MnB2O4 (space group C2/c) | r2SCAN+U | mean on site force constant (Mn): 134 N/m | mean on site force constant (B): 500 N/m | mean on site force constant (O): 374 N/m